Simulation summary

HSE06 on r2SCAN geometries predicts that an O atom (bonded to 2 In, 1 Ga and 1 Zn; 2.72 Å from the defect) at an O vacancy holding one H (charge -1; as H on metal; the missing O was bonded to 3 In and 1 Ga; nearest metals Ga at 2.3 Å, In at 2.3 Å, In at 2.4 Å, In at 2.5 Å and Zn at 3.1 Å) in a-InGaZnO (In:Ga:Zn = 1:2:1) (remark: such values missed their lab check; a learned potential made the glass; it may ionize in a larger cell; metals trap two of the electrons, and in HSE06 such forms are almost never as stable as charge +1; includes a lasting rearrangement of the glass) has a ¹⁷O quadrupole coupling C_Q (eQV_zz/h) of 1.86 MHz.

rev-vdW-DF2 predicts that freestanding monolayer 2H-MoSe₂ with NH at the Se site (remark: a lower bound, as the guest's own compounds aren't counted; not checked against measurements) has a formation energy of the defect in its neutral state, Mo-rich, with N from N₂ gas and H from H₂ gas of -1.02 eV and a formation energy of the defect in its neutral state, Se-rich, with N from N₂ gas and H from H₂ gas of -0.09 eV.

r2SCAN gives Fe migration by the vacancy mechanism in TiSi2 [Fddd] (on Ti's site, paired with a vacancy of Ti, axes a < b < c) a q_Bader(Fe) at the transition state of -0.15 e, a μ(Fe) at the transition state of 1.12 Bohr magnetons, a relaxation volume at the saddle point of -2.1 Å^3 and a d_min(Fe-Si) at the TS of 2.33 Å.

B3LYP-D4/C-PCM with 12 explicit outer waters gives [AsO₂(OH)]²⁻(aq) (singlet trigonal-pyramidal species) an As–oxo bond length (avg.) of 1.760 Å, a mean As–O(hydroxo) distance of 1.906 Å, a mean number of H-bonds donated by the solute to the outer waters of 1 and a mean number of HOH···solute hydrogen bonds from the outer waters of 8.

HISS gives substitutional N at the O site in a-InGaZnO with In:Ga:Zn = 10:1:1 (site average) (remark: a learned potential made the glass; not checked against measurements, and a related check on crystals missed; a single hole may be bound too weakly) an E_CBM - E(+/0) of 0.97 eV, an E_CBM - E(0/-) of 0.67 eV, an E(+/0) - E_VBM of 1.99 eV and an E(0/-) - E_VBM of 2.29 eV.

r2SCAN+rVV10 on rev-vdW-DF2 geometries gives an ordered monolayer of the phosphonic acid C12H27O3P (R-PO(OH)2 → RPO3* + H2, R = dodecyl) on bare (0001)-oriented ruthenium surface (remark: this kind of calculation missed its lab check) a grafting density σ with minimum energy per molecule (σ = 3.17, 3.97 or 4.54) of 4.54 molecules/nm².

ωB97M-V/SMD//B3LYP-D4 gives Sn–O bond cleavage in Sn(OH)₃-OSn(OH)₃ (a cluster model of SnO₂) by HCl in aqueous solution (with 3 extra waters treated explicitly, 1 mol L⁻¹ preassembled etchant, metal first coordinates the incoming group) (remark: this method missed its lab check; the metal has fewer neighbors than in many solids, so may react far more easily than its film; the metal may hold too few waters; ωB97M-V's barriers on metals are below measured ones; forms with a further bridge, which can be much lower, were left out) a Gibbs free energy barrier at 25 °C (largest rise from the reactants or any preceding minimum) of 46.4 kJ/mol and a log10 k (Eyring, per bond, k in s⁻¹, 25 °C, 1 M preassociated etchant) of 4.7.

ωB97M-V//ωB97X-D3(BJ) predicts that the electron-induced loss of a singly charged fluorine cation from gas-phase SiF₂Br leaving neutral SiFBr and 2 free electrons (remark: not checked against measurements) has a reaction threshold energy from thermochemistry at 0 K of 21.85 eV.

CCSD(T)//ωB97X-D3(BJ) predicts that the gas-phase dissociative electron attachment e⁻ + SiH3(tBu) → SiH3⁻ + tBu (remark: not checked against measurements) has a reaction threshold energy from thermochemistry at 0 K of 2.00 eV.

harmonic transition-state theory on r2SCAN+rVV10//rev-vdW-DF2 predicts that the reaction Rh(acac)(CO)2* + H* → Rh(CO)2* + Hacac* on Rh(111) (Hacac: acetylacetone (enol), acac: acetylacetonate) (remark: the same calculation in rev-vdW-DF2 missed its lab check on barriers; the saddle is only one stage's, and another may be higher; DFT didn't follow the whole path; the slab's lower magnetic state isn't used) has a log10 of the forward reaction rate per site in s⁻¹ at unit coverages and 200 °C of -3.0, a log10 of the forward reaction rate per site in s⁻¹ at unit coverages and 300 °C of -0.1, a log10 of the forward reaction rate per site in s⁻¹ at unit coverages and 400 °C of 1.9 and a log₁₀(k_−1/s⁻¹), reverse step, per site with θ = 1 for each reacting adsorbate, T = 300 °C of 4.4.

ωB97M-V//ωB97X-D3(BJ) predicts that gaseous SiH3(dmae) (name: (2-dimethylaminoethoxy)silane) has an energy of the rearranged cation relative to the cation at the neutral geometry of -1.25 eV.

DD-RSH-CAM gives the B_Li defect in ferroelectric LiTaO₃ (remark: a charge may not be stable) a FWHM at 300 K of the luminescence from hole capture by a centre of charge +1 of 0.70 eV.